| formula | symmetry | case | functional | remark | result |
|---|---|---|---|---|---|
| (101) face of alpha-cristobalite SiO<sub>2</sub> carrying 4.9 hydroxyls per square nanometre as single silanols | - | Mo atom (in Cl3HMo; bonded to H and 3 Cl, and to O of the surface) of the adsorbed product of the step O-MoCl4* + AlHMe2 → O-MoHCl3* + AlMe2Cl (earlier: MoCl5 binds at O-H and loses Cl as HCl), surface coverage 0.61 nm⁻² | HSE06 ΔSCF on r2SCAN+rVV10 geometries | not checked against measurements; the product may have lower forms; less sure, as electrons probably drifted into a level that the hole pulls down; about the mean of a spin-split line; functionals disagree widely; less sure for a transition metal in a compound | core-level Mo 3d5/2 binding-energy shift (relative to Mo bonded to 6 C in gaseous hexacarbonylmolybdenum) 3.77 eV |
| monoclinic HfO<sub>2</sub> | P2<sub>1</sub>/c | Co interstitial defect, total magnetic moment 1 μB for q = +2 and 2 μB for q = +1 | HSE06 | a lower electronic state was found; such barriers missed their lab check, and real ones can be far lower | classical capture barrier from the configuration-coordinate curves (electron capture at charge +2) 0.39 eV; Marcus capture barrier (electron capture at charge +2) 0.34 eV |
| silicon on gallium's site with extra hydrogen near the interface of amorphous SiO<sub>2</sub> on amorphous InGaZnO<sub>4</sub>, model 2 | - | z = 4.2 Å into amorphous InGaZnO<sub>4</sub>, with z = 0 at interface 1 | r²SCAN | one site in one model; not checked against measurements | binding energy (positive if bound) relative to a free H atom (Fermi level at the VBM of amorphous InGaZnO4) 4.09 eV; binding energy (positive if bound) relative to a free H atom (Fermi level at mid-gap of amorphous InGaZnO4) 3.34 eV; binding energy (positive if bound) relative to a free H atom (Fermi level at the CBM of amorphous InGaZnO4) 2.58 eV |
| reaction Ta((CH3)3CN)* → Ta(CH3C(CH2)(CH3)N)* + H* on N-terminated ε-TaN(10-11) | - | - | harmonic transition-state theory on rev-vdW-DF2 | this method missed its lab check on barriers | log10 of the forward rate constant in s⁻¹ (200 °C) 10.5; log10 of the forward rate constant in s⁻¹ (300 °C) 10.9; log10 of the forward rate constant in s⁻¹ (400 °C) 11.1; log10 of the backward rate constant in s⁻¹ (300 °C, per site at unit coverages) 1.9 |
| single-layer Ga<sub>2</sub>S<sub>3</sub> with an α-In<sub>2</sub>Se<sub>3</sub>-type structure | - | relaxed from an initially polar configuration at a biaxial strain of +1%, lower cations in fourfold and upper cations in sixfold coordination | r2SCAN+rVV10 | not checked against measurements | shortest Ga-S distance (Ga with 4 neighbors) 2.19 Å; longest Ga-S distance (Ga with 4 neighbors) 2.33 Å; shortest Ga-S distance (Ga with 6 neighbors) 2.37 Å; longest Ga-S distance (Ga with 6 neighbors) 2.60 Å |
| antipolar Pbca-Hf<sub>0.5</sub>Zr<sub>0.5</sub>O<sub>2</sub> with 6.25% of the host cations replaced by yttrium and 1.56% of the oxygen sites left vacant to compensate | - | in-plane lattice fixed to the polar phase's (111) plane at +2% biaxial strain, most stable orientation of this phase, one Hf<sub>15</sub>Zr<sub>15</sub>Y<sub>2</sub>O<sub>63</sub> special quasirandom structure | HSE06 on r2SCAN+rVV10 geometries | not checked against measurements | highest filled level relative to the polar Pca21 film's (aligned at the anions) -0.07 eV; lowest empty level relative to the polar Pca21 film's (aligned at the anions) 0.15 eV |
| aqueous equilibrium [Zn(H2O)6]²⁺ + C10H12N2O8⁴⁻ ⇌ [Zn(C10H12N2O8)]²⁻ + 6 H2O | - | ligand, in any protonation state: ethylenediaminetetraacetate | PBE0-D3(BJ)/SMD//B3LYP-D4 with 12 explicit outer waters | the same calculation in ωB97M-V/SMD missed its lab check; the method's mean absolute error on like measurements is 2.2 log units | log10 of the binding constant at 25 °C 33.9 |
| clean NiAl(110) slab | - | N atom (bonded to 2 C and Sn, and to Al of the surface; N-C 1.47 Å, N-Sn 2.45 Å, N-surface Al 1.98 Å; one of 2 alike) of intact adsorbed Sn(NMe2)4, surface coverage 1.08 nm⁻² | r2SCAN+rVV10 | partly dissociated, with a bond stretched by over 18% | height above the adsorbate-free surface's top heavy atom 2.3 Å |
| the gas-phase reaction V(OMe)4 → VH(OMe)3 + HCHO | - | - | ωB97M-V//PBE0-D3(BJ) | not checked against measurements; the saddle lies below the separated products | activation enthalpy at 298 K (one step) 214.5 kJ/mol; Gibbs energy of activation at 298 K and 1 bar (one step) 215 kJ/mol; Gibbs energy of activation at 500 K and 1 bar (one step) 214 kJ/mol; Gibbs energy of activation at 700 K and 1 bar (one step) 211 kJ/mol |
| gas-phase protolysis ScCp3 + HI → ScCp2I + CpH | - | - | ωB97M-V//ωB97X-D3(BJ) | this method missed its lab check on activation energies | activation enthalpy at 298 K (from separated reactants, singlet path) 15.9 kJ/mol |
| reaction CH<sub>2</sub>C* + O* → CHC* + OH* on the Co(0001) surface | - | - | r2SCAN+rVV10//rev-vdW-DF2 | not checked against measurements | reaction energy (each species adsorbed separately) -0.29 eV |
| clean (110) facet of W | - | reaction MoCl5 → MoCl4* + Cl* at a full inhibitor layer of 1,2,4-triazole (bound by triazole → C2H3N3*; 2.7 per nm²), less one molecule per cell,, 1.48 nm² supercell | r2SCAN+rVV10 | - | Bader charge of the reacting W atom at the transition state 0.14 e; Bader charge of the reacting Mo atom at the transition state 1.14 e; Bader charge of the reacting Cl atom at the transition state -0.60 e |
| amorphous In-Zn oxide (In:Zn = 1:5) | - | O atom (bonded to 1 In and 3 Zn; 3.13 Å from the defect) at an O vacancy holding one H (charge -1; as H on metal; the missing O was bonded to 4 Zn; nearest metals Zn at 1.8 Å, Zn at 1.9 Å, Zn at 2.1 Å, Zn at 2.7 Å and Zn at 3.1 Å) | r²SCAN | not checked against measurements; a learned potential made the glass; it may ionize in a larger cell; metals trap two of the electrons, and in HSE06 such forms are almost never as stable as charge +1; without the cell's charged background, about 0.2 eV higher per unit of positive charge; with the core hole its sign may differ | initial-state O 1s binding-energy shift (relative to its element's mean in the defect-free film) -0.23 eV; initial-state O 1s binding-energy shift (relative to the same atom without the defect) -0.17 eV |
| a 4-atom Cu cluster on bare WC(0001), ending in W | - | lowest form found, unreacted with the surface | RPBE | the same calculation in r2SCAN+rVV10 missed its lab check | binding energy per atom against isolated adatoms (positive if bound) 0.14 eV; energy to detach one atom as an isolated adatom 0.21 eV; energy per atom relative to the bulk metal 0.00 eV; binding energy per atom against free atoms (positive if bound) 3.04 eV; energy to split into adsorbed clusters of 2 and 2 atoms 0.53 eV |
| F⁻-promoted aqueous Si-Si hydrolysis in Si(OH)<sub>3</sub>-SiH<sub>3</sub> (Si cluster model) | - | 3 additional explicit H₂O, etchant at 1 mol L⁻¹, alternative pathway (associative) rather than the lowest found | ωB97M-V/SMD//B3LYP-D4 | this method missed its lab check | Gibbs energy barrier at 25 °C (largest rise from the reactants or any minimum reached first) 76.5 kJ/mol |
| addition of H<sub>2</sub>O to [MoO<sub>2</sub>F<sub>2</sub>(OH)]⁻ with loss of H⁺ to form [MoO<sub>3</sub>F<sub>2</sub>(H<sub>2</sub>O)]²⁻ in aqueous media | - | - | PBE0-D3(BJ)/SMD//B3LYP-D4 with no outer waters and a literature proton hydration energy | the same calculation in ωB97M-V/SMD missed its lab check; the method's mean absolute error on like measurements is 4.1 log units | pKa at 25 °C 14.0 |
| InAs (F-43m) with Zn on 3.12% of the In sites (5.6×10²⁰ cm⁻³) | - | periodic array of neutral dopants, at the undoped r2SCAN+rVV10 lattice, no spin-orbit coupling | r²SCAN | not checked against measurements | Fermi level below the valence band edge 0.178 eV; Fermi level below the conduction band edge 0.317 eV |
| an O vacancy near the interface of amorphous Al2O3 on amorphous SiO2 | - | 5.2 Å into the amorphous Al2O3 from interface 1, at a site bonded to 4 Al, Fermi level at the VBM of amorphous Al2O3, against O2 molecules | HISS | one site in one model; a nearby site is lower; a lower state of another sort isn't counted; includes a wider rearrangement of the stack; a lower structure may be missing; not checked against measurements | formation energy (charge +2) -2.65 eV |
| cuprite Cu<sub>2</sub>O | - | Zn-on-Cu substitution, most stable configuration of each charge state | DD-r2SCAN | not checked against measurements | transition level above valence band (0/-1) 1.79 eV; pressure coefficient of the transition level's height above the valence band (0/-1) 2 meV/GPa; pressure coefficient of the transition level's depth below the conduction band (0/-1) 18 meV/GPa |
| an isolated pair of neutral F and W atoms | - | lowest electronic state found, head-on collision, by centre-of-mass energy | scalar-relativistic Hartree-Fock | not checked against measurements; lacks spin-orbit coupling, which matters here | distance of closest approach (at 1 eV) 1.502 Å; distance of closest approach (at 3 eV) 1.446 Å; distance of closest approach (at 10 eV) 1.316 Å; distance of closest approach (at 30 eV) 1.130 Å; distance of closest approach (at 100 eV) 0.898 Å |
| zinc-blende SiGe | F-43m | P on Si's site next to a vacancy of Si, an ordered alloy, charge 0, spin 1/2, about C1 symmetry, nucleus: Ge with 3 Si at 2.42 to 2.50 Å, 3.64 Å from the atom with the most spin | DD-PBE0 on HSE06 geometries | the ground state is unsure; the isotropic part lacks core polarization | isotropic ⁷³Ge hyperfine coupling a -29.1 MHz; axial ⁷³Ge hyperfine coupling b (A∥ = a + 2b) -2.13 MHz |
| an O vacancy near the interface of amorphous HfO2 on amorphous Al2O3 | - | 0.9 Å into the amorphous HfO2 from interface 1, total charge +1, reaction: H in the O vacancy → the vacancy + H on a nearby anion | HSE06 + transition-state theory with a kT/h prefactor | one path at one site in one model; an end point may not be fully relaxed; not checked against measurements | log10 of the zero-point-corrected forward rate per second (at 125 °C) -19.3; log10 of the zero-point-corrected forward rate per second (at 400 °C) -5.9; log10 of the zero-point-corrected reverse rate per second (at 125 °C) 7.6; log10 of the zero-point-corrected reverse rate per second (at 400 °C) 10.0 |
| Sn-substituted Pbca HfO<sub>2</sub> (antipolar orthorhombic), Sn/(all cations) = 25% | - | fully relaxed, single Hf<sub>24</sub>Sn<sub>8</sub>O<sub>64</sub> SQS | r²SCAN | not checked against measurements | shortest edge of the pseudocubic cell 5.006 Å; middle edge of the pseudocubic cell 5.064 Å; longest edge of the pseudocubic cell 5.219 Å |
| gas-phase reaction SiCl(CH3)3 + Si(OSiH3)3 → Si(CH3)3 + SiCl(OSiH3)3 | - | second reactant: a molecular model of an E′ centre, which is a threefold Si with an unpaired electron; surface modeled: silica | r2SCAN-D4//ωB97X-D3(BJ) | not checked against measurements | activation enthalpy at 298 K (from separated reactants, doublet path) 51.4 kJ/mol |
| non-crystalline InGaZnO<sub>4</sub> | - | O atom (bonded to 2 In and 2 Zn; 3.21 Å from the defect) at interstitial H (charge -1; as a hydroxyl; nearest metals Zn at 2.4 Å, Zn at 2.6 Å, In at 2.8 Å, In at 2.8 Å and In at 2.9 Å) | LAK on r2SCAN geometries | such values missed their lab check; a learned potential made the glass; it may ionize in a larger cell; metals trap two of the electrons, and in HSE06 such forms are almost never as stable as charge +1 | quadrupole coupling C_Q of ¹⁷O -3.40 MHz |
| the reaction Rh(EtCp)(chd)* → Rh(EtCp)* + chd* on Rh(111) | - | chd: 1,3-cyclohexadiene | rev-vdW-DF2 | a much lower path may exist; DFT didn't follow the whole path | Rh-C distance in the transition state (breaking bond) 3.02 Å; magnitude of the transition state's imaginary frequency (rigid slab) 69 cm-1; net Bader charge on the adsorbate in the transition state -0.04 e; zero-point correction to the forward barrier -0.11 eV |
| the reaction cyclo[CH2CH2CH2CH2CH2]* → cyclo[CH2CH2CH2CH2CH]* + H* on Al-terminated γ-TiAl(110) | - | - | rev-vdW-DF2 | - | C-H distance in the transition state (breaking bond) 1.63 Å; magnitude of the transition state's imaginary frequency (rigid slab) 1291 cm-1; net Bader charge on the adsorbate in the transition state -0.80 e; zero-point correction to the forward barrier -0.18 eV |
| reaction AlH<sub>2</sub>(PH<sub>3</sub>)(g) + e⁻ → AlH(PH<sub>3</sub>)⁺(g) + H(g) + 2e⁻ | - | - | ωB97M-V//ωB97X-D3(BJ) | not checked against measurements | thermochemical threshold energy at 0 K 9.26 eV |
| an isolated pair of neutral Be and Sb atoms | - | lowest electronic state found, relative to the separate atoms | scalar-relativistic ωB97M-V | not checked against measurements | interaction energy (0.4 Å apart) 833.0 eV; interaction energy (0.45 Å apart) 619.7 eV; interaction energy (0.5 Å apart) 472.7 eV; interaction energy (0.6 Å apart) 280.6 eV; interaction energy (0.7 Å apart) 168.9 eV; interaction energy (0.8 Å apart) 104.4 eV |
| atomic O adsorbed on bare tetragonal W2N(001), of the β-Mo2N type | - | coverage 0.68 per nm² | rev-vdW-DF2 | the surface is metastable, as it has a lower form | shortest bond from adsorbate O to surface W 1.72 Å |
| bare Ru(0001) | - | reaction SiH(NMe2)3 → Si(NMe2)3* + H* (SiH(NMe2)3 = tris(dimethylamino)silane) at a full inhibitor layer of aniline (bound by aniline → C6H6N* + ½ H2; 1.9 per nm²), less one molecule per cell,, 1.57 nm² cell, gas at 10 Pa | transition-state theory on r2SCAN+rVV10 | not checked against measurements; an upper limit; with estimated vibrations | log10 of the reaction probability per collision (250 °C) 0.0 |
| clean (110) facet of Mo | - | dicarbonyl(cyclopentadienyl)(ethyl)ruthenium adsorbed, 1.12 nm² supercell | transition-state theory on optB88-vdW//r2SCAN+rVV10 | not checked against measurements | Arrhenius activation energy of molecular desorption (250 °C) 3.73 eV; log10 of the rate constant of molecular desorption in s⁻¹ (150 °C) -23.9; log10 of the rate constant of molecular desorption in s⁻¹ (250 °C) -15.4; log10 of the rate constant of molecular desorption in s⁻¹ (350 °C) -9.6; log10 of the rate constant of molecular desorption in s⁻¹ (450 °C) -5.5 |